DFT results

Co impurity at the (21-31) twin boundary of hcp Ru, most stable solute configuration, Γ = 1/0.93 atoms/nm² | r²SCAN | solute-to-nearest-Ru distance for the Co solute: 2.33 Å | Bader charge on the Co solute atom: 0.16 e | Hirshfeld-projected local moment on the Co impurity atom: 1.57 μ_B | Voronoi cell volume of the Co solute: 13.2 Å3